Simulation summary

We ran r²SCAN on hexagonal Co3FeLaB [P6/mmm] and found that its ε1 at 633 nm is 4.5 and its ε2 at 633 nm is 25.
We ran r2SCAN+U on monoclinic barium chromate(V) [Cc] and found that its n-type DOS effective mass is 15 m_0, its conduction-band effective DOS at 300 K is 1.5e+21 cm^-3, its energy distance to the next-lowest conduction band with the same spin orientation is 0.00 eV, its energy offset to the CBM of the other spin channel is 0.80 eV, its effective hole mass is 9.5 m_0 and its effective hole mass for density of states calculations is 4.7 m_0.
We ran r²SCAN on monoclinic PtSr2Ba [Cc] and found that its average QTAIM atomic volume of Ba is 41.2 Å^3, its average QTAIM atomic volume of Sr is 40.3 Å^3 and its average QTAIM atomic volume of Pt is 58.8 Å^3.
We ran r²SCAN on tetragonal CuMgGe [P4/nmm] and found that its VLT (10 nm film) is 57 %, its width of the hyperbolic region is 0.00 eV and its mean interband ε″ (800–2500 nm) is 20.
We ran r²SCAN on monoclinic Zn2Pd8Y [C2/m] and found that its shortest Pd–Zn distance is 2.58 angstrom and its shortest Y–Pd distance is 2.74 angstrom.
We ran r²SCAN on MgAlF5·2H2O [Imma] and found that its n-type DOS effective mass is 0.55 m_0, its conduction-band effective DOS at 300 K is 1e+19 cm^-3, its energy offset of the second conduction band from the first is 3.51 eV, its effective hole mass is 8.9 m_0, its effective hole mass for density of states calculations is 12 m_0 and its effective density of states for holes at T = 300 K is 1e+21 cm^-3.
We ran r²SCAN on monoclinic Sn4Ti3Zr2 [P21/c] and found that its stiffness coefficient c11 is 199 GPa, its stiffness coefficient c12 is 73.3 GPa, its stiffness coefficient c13 is 61.2 GPa, its stiffness coefficient c22 is 201 GPa, its stiffness coefficient c23 is 62.6 GPa and its stiffness coefficient c33 is 223 GPa.
We ran r2SCAN+U+rVV10 shifted to the HSE06 gap on trigonal ordered Rb0.5Na0.5FeI4 [P-3] and found that its refractive index in the long-wavelength limit is 2.09, its optical permittivity ε_opt is 4.38, its refractive index at a wavelength of 589 nm is 2.38, its long-wavelength birefringence is 0.015, its birefringence at 589 nm is 0.018 and its photon energy at which the direct absorption coefficient reaches 1 μm⁻¹ is 2.40 eV.
When hexagonal PtDyAs [P63/mmc] is calculated with r²SCAN, the N(EF) is 0.22 per eV per atom.
We ran r2SCAN+rVV10 on tetragonal URa2S6 [P42/nmc] and found that its theoretical band gap is 0.50 eV.
We ran r²SCAN on monoclinic CdCa2O2Cl2 [C2/m] and found that its energy offset between the first and second valence bands is 0.05 eV.
We ran r²SCAN on orthorhombic Lu2CaO4 [Pnma] and found that its 5d-projected electron count per Lu site in the occupied bands is 1.3, its lutetium 5d band centre (filled states only, valence band top at zero) is -2.69 eV, its 4f-projected electron count per Lu site in the occupied bands is 14, its lutetium 4f band centre (filled states only, valence band top at zero) is -1.70 eV, its 2p-projected electron count per O site in the occupied bands is 5.0 and its oxygen 2p band centre (filled states only, valence band top at zero) is -2.08 eV.
When orthorhombic Ni4TiHf2Si4 [Immm] is calculated with r²SCAN, the formation energy from the elements is -0.83 eV per atom.
When tetragonal Ga2La3 [P4/mbm] is calculated with r²SCAN, the width of the hyperbolic region is 0.00 eV and the mean interband ε″ (800–2500 nm) is 44.
When orthorhombic AuYCaSe3 [Cmcm] is calculated with r²SCAN, the electron effective mass is 0.48 m_0.
We ran r2SCAN+U on orthorhombic VNiMg14O16 [Pmmm] and found that its maximum local spin magnetic moment μ_spin within a sphere is 2.20 μ_B.
When Na2PaCl6 [P42/mnm] is calculated with r2SCAN+rVV10, the separation of the two highest valence bands in the VBM spin channel is 0.00 eV and the absolute VBM↑–VBM↓ separation is 2.84 eV.
We ran r²SCAN on orthorhombic GaSr2SbS5 [Cmc21] and found that its electric field gradient Vzz at Ga is -3.54 ×10²¹ V/m², its quadrupole asymmetry parameter for gallium is 0.20, its abs(CQ) for Ga is 14.6 MHz, its highest ν_NQR(Ga) is 7.36 MHz, its electric field gradient Vzz at Sb is -17.4 ×10²¹ V/m² and its quadrupole asymmetry parameter for antimony is 0.06.
We ran r²SCAN on tetragonal Zn7NiY2 [P-4m2] and found that its unscreened Drude plasma energy is 5.55 eV, its smallest principal Drude plasma energy ħω_p is 4.40 eV, its lowest bulk plasmon energy is 13.23 eV, its LSPR quality factor −ε′/ε″ (λ = 633 nm) is 0.99, its opaque-surface solar absorptance α_sol is 29 % and its VLT (10 nm film) is 40 %.
When La2Pt3 [Immm] is calculated with r²SCAN, the ε1 at 633 nm is 2.5 and the ε2 at 633 nm is 15.
We ran r2SCAN+U on rhombohedral nickel hexafluorosilicate [R-3] and found that its stiffness coefficient c15 is -15.5 GPa.
When BaSr6Ag2 [C2/m] is calculated with r²SCAN, the electric field gradient Vzz at Ba is 2.46 ×10²¹ V/m², the quadrupole asymmetry parameter for barium is 0.23, the abs(CQ) for Ba is 14.0 MHz, the highest ν_NQR(Ba) is 7.08 MHz, the electric field gradient Vzz at Ag is -1.19 ×10²¹ V/m² and the quadrupole asymmetry parameter for silver is 0.21.
When Gd2MgO2Se2 [P42/nmc] is calculated with r²SCAN, the magnetic moment is 0.00 μB per atom.
When monoclinic MnSc2Si2 [C2/m] is calculated with r²SCAN, the average Bader charge of Sc is 1.51 e, the average Bader charge of Mn is -0.09 e and the average Bader charge of Si is -1.46 e.
We ran r²SCAN on orthorhombic AuY3C [Pnma] and found that its formation energy from the elements is -0.64 eV per atom.
When monoclinic TaGd2NaO6 [P21/c] is calculated with r²SCAN, the magnetic moment is 0.00 μB per atom.
We ran r²SCAN on tetragonal AlIn5Sr [P4/mmm] and found that its width of the hyperbolic region is 0.00 eV and its mean interband ε″ (800–2500 nm) is 50.
We ran r²SCAN on triclinic Sn4TiO10 [P-1] and found that its average Bader charge of Ti is 2.41 e, its average Bader charge of Sn is 2.62 e and its average Bader charge of O is -1.29 e.
We ran r²SCAN on cubic Ni7Cr [Fm-3m] and found that its stiffness coefficient c11 is 285 GPa, its stiffness coefficient c12 is 160 GPa and its stiffness coefficient c44 is 144 GPa.
When rhombohedral Co3MnZrSc [R3m] is calculated with r²SCAN, the formation energy from the elements is -0.26 eV per atom.
When tetragonal Ru3FeLa4As4O4 [P-42m] is calculated with r²SCAN, the K0 is 100 GPa.
We ran r²SCAN on ThRh2Ge2 [I4/mmm] and found that its maximum ρλ over the transport axes is 17.9 ×10⁻¹⁶ Ω m².